Calculated properties

## P4/nmm LaOBr(001) on Pn-3m Cu2O(110)
r²SCAN+rVV10 with HSE06 band edges results
E_v(LaOBr) - E_v(Cu2O): -3.65 eV
E_c(LaOBr) - E_c(Cu2O): -0.582 eV

## P21/c SrNb2O6(101) on P63/mmc WSe2(0001)
r²SCAN+rVV10 with HSE06 band edges results
E_v(SrNb2O6) - E_v(WSe2): -2.99 eV
E_c(SrNb2O6) - E_c(WSe2): 0.103 eV

## F-43m LiAlSi(110) on R-3m RbHoSe2(10-14)
r²SCAN+rVV10 with HSE06 band edges results
remark: 4f levels left out
E_v(LiAlSi) - E_v(RbHoSe2): 1.53 eV
E_c(LiAlSi) - E_c(RbHoSe2): -0.571 eV

## F-43m GaP(110) on Amm2 BaTiO3(100), fit 2
r²SCAN+rVV10 with HSE06 band edges results
E_v(GaP) - E_v(BaTiO3): 2.88 eV
E_c(GaP) - E_c(BaTiO3): 1.58 eV

## hexagonal Sc2O2S(0001) on a cubic CdTe(110) substrate, coincidence cell 3
r²SCAN+rVV10 with HSE06 band edges results
E_v(Sc2O2S) - E_v(CdTe): -0.798 eV
E_c(Sc2O2S) - E_c(CdTe): 1.15 eV

## I-42d CuAlSe2(110) on Fd-3m Si(100), fit 3
r²SCAN+rVV10 with HSE06 band edges results
E_v(CuAlSe2) - E_v(Si): -0.805 eV
E_c(CuAlSe2) - E_c(Si): 0.389 eV

## cubic ThO2(111) on a tetragonal PrSF(001) substrate
r²SCAN+rVV10 with HSE06 band edges results
remark: 4f levels left out
E_v(ThO2) - E_v(PrSF): -0.762 eV
E_c(ThO2) - E_c(PrSF): 3.19 eV

## orthorhombic CaSO4(100) on a tetragonal NbO2(100) substrate
r²SCAN+rVV10 with HSE06 band edges results
E_v(CaSO4) - E_v(NbO2): -3.95 eV
E_c(CaSO4) - E_c(NbO2): 2.75 eV